Computed values

Task: estimate the optB88-vdW//PBE0-D3(BJ) result for the gas-phase reaction Hf2F8 → 2 HfF4 (remark: not checked against measurements).
Answer: dissociation enthalpy at 298 K 81.6 kJ/mol

Q: What does PBE0-D3(BJ) give for the gas-phase reaction [Ti(iPr)4]2 → 2 Ti(iPr)4 (remark: not checked against measurements; the dimer is a loose pair)?
A: The dissociation enthalpy at 298 K is 24.6 kJ/mol and the reaction entropy at 298 K and 1 bar is 193 J/(mol K).

Task: estimate the r²SCAN+rVV10//PBE0-D3(BJ) result for the gas-phase reaction Ru2Cl4(CO)6 → 2 RuCl2(CO)3 (remark: not checked against measurements).
Answer: dissociation enthalpy at 298 K 196.5 kJ/mol

Q: What does ωB97M-V//PBE0-D3(BJ) give for the gas-phase reaction [TiCl4]2 → 2 TiCl4 (remark: not checked against measurements; the dimer is a loose pair)?
A: The dissociation enthalpy at 298 K is 11.5 kJ/mol, the Gibbs energy of reaction at 298 K and 1 bar is -27 kJ/mol, the Gibbs energy of reaction at 500 K and 1 bar is -58 kJ/mol and the Gibbs energy of reaction at 700 K and 1 bar is -90 kJ/mol.

Task: estimate the ωB97M-V//PBE0-D3(BJ) result for the gas-phase reaction [Zn(NH2)2]2 → 2 Zn(NH2)2 (remark: not checked against measurements).
Answer: dissociation enthalpy at 298 K 137.5 kJ/mol, Gibbs energy of reaction at 298 K and 1 bar 84 kJ/mol, Gibbs energy of reaction at 500 K and 1 bar 46 kJ/mol and Gibbs energy of reaction at 700 K and 1 bar 9 kJ/mol

Task: estimate the optB88-vdW//PBE0-D3(BJ) result for the gas-phase reaction Mo2O2Cl8 → 2 MoOCl4 (remark: not checked against measurements).
Answer: dissociation enthalpy at 298 K 35.3 kJ/mol

Task: estimate the CCSD(T)//PBE0-D3(BJ) result for the gas-phase reaction [GaHCl2]2 → 2 GaHCl2 (remark: not checked against measurements).
Answer: dissociation enthalpy at 298 K 97.5 kJ/mol

Q: What does PBE0-D3(BJ) give for the gas-phase reaction [BH2Br]2 → 2 BH2Br (remark: not checked against measurements)?
A: The dissociation enthalpy at 298 K is 115.4 kJ/mol and the reaction entropy at 298 K and 1 bar is 170 J/(mol K).

Q: What does r²SCAN-D4//PBE0-D3(BJ) give for the gas-phase reaction [LaF3]2 → 2 LaF3 (remark: not checked against measurements)?
A: The dissociation enthalpy at 298 K is 202.6 kJ/mol.

Q: What does PBE0-D3(BJ) give for the gas-phase reaction [ZnMeF]2 → 2 ZnMeF (remark: not checked against measurements)?
A: The dissociation enthalpy at 298 K is 106.4 kJ/mol and the reaction entropy at 298 K and 1 bar is 120 J/(mol K).

Q: What does PBE0-D3(BJ) give for the gas-phase reaction [Sr(OEt)2]2 → 2 Sr(OEt)2 (remark: not checked against measurements)?
A: The dissociation enthalpy at 298 K is 234.7 kJ/mol and the reaction entropy at 298 K and 1 bar is 207 J/(mol K).

Q: What does PBE0-D3(BJ) give for the gas-phase reaction [BH2(OtBu)]2 → 2 BH2(OtBu) (remark: not checked against measurements)?
A: The dissociation enthalpy at 298 K is 56.1 kJ/mol and the reaction entropy at 298 K and 1 bar is 208 J/(mol K).